Simulation summary

CeRuAsO(101) (space group No. 129), slab thickness = 10.8 Å / PBEsol / density of states within about 0.2 eV of the Fermi level 1.682 states/eV per atom / spin polarisation near the Fermi level 70.27 % / largest spin moment on one atom 0.590 μB
Ta4NbMo5(110) (space group No. 123), slab thickness = 9.0 Å / TASK (remark: doubtful) / density of states within about 0.2 eV of the Fermi level 0.669 states/eV per atom
La4N2O (space group R-3m), (11-20) surface, 3.6 Å film / r2SCAN / density of states within about 0.2 eV of the Fermi level 1.087 states/eV per atom
La2Ni2Au (space group Cmmm) / r²SCAN+rVV10 / density of states within about 0.2 eV of the Fermi level 0.752 states/eV per atom
Sn(110) (space group No. 205), slab thickness = 6.4 Å / PBEsol (remark: doubtful) / density of states within about 0.2 eV of the Fermi level 0.488 states/eV per atom
Ba5Ca(10-10) (space group No. 189), slab thickness = 12.8 Å / HSE06 (remark: doubtful: the cells may differ in a second way, such as a distortion that only some of them made, so their differences needn't come from the stated change) / density of states within about 0.2 eV of the Fermi level 1.376 states/eV per atom
Fe4Co(001) (space group No. 69), slab thickness = 9.9 Å / PBEsol (remark: doubtful: two programs disagree under PBEsol) / density of states within about 0.2 eV of the Fermi level 0.972 states/eV per atom / spin polarisation near the Fermi level -28.59 %
CaNbB4(11-20) (space group No. 191), slab thickness = 9.3 Å / PBEsol / density of states within about 0.2 eV of the Fermi level 0.378 states/eV per atom
Au5Cu2(001) (space group No. 15), slab thickness = 10.8 Å / PBEsol (remark: doubtful: the cells may differ in a second way, such as a distortion that only some of them made, so their differences needn't come from the stated change) / density of states within about 0.2 eV of the Fermi level 0.277 states/eV per atom
Co3PtNi3 (space group P63/m), (0001) surface, 4.1 Å film / PBEsol / density of states within about 0.2 eV of the Fermi level 1.263 states/eV per atom / spin polarisation near the Fermi level -78.11 % / largest spin moment on one atom 1.926 μB
Y4Ge2N (space group I4/mmm), (001) surface, 22.6 Å film / r2SCAN / density of states within about 0.2 eV of the Fermi level 0.699 states/eV per atom
Y2InP(11-20) (space group No. 166), slab thickness = 3.9 Å / PBEsol (remark: doubtful) / density of states within about 0.2 eV of the Fermi level 0.795 states/eV per atom
TiTa2NbMo4(11-20) (space group No. 166), slab thickness = 11.3 Å / LDA / density of states within about 0.2 eV of the Fermi level 0.944 states/eV per atom
YRh2B2C (space group I4/mmm) / HISS+SOC / density of states within about 0.2 eV of the Fermi level 0.194 states/eV per atom
Pd5Au2Te (space group I4/mmm) / PBEsol / density of states within about 0.2 eV of the Fermi level 0.670 states/eV per atom / shear modulus (Hill average) 32.98 GPa / Young's modulus (Hill average) 93.18 GPa / elastic constant C11 213.3 GPa / elastic constant C12 147.3 GPa / elastic constant C13 170.8 GPa
Ti2RuSi2 (space group P4/mbm) / N12 / density of states within about 0.2 eV of the Fermi level 0.652 states/eV per atom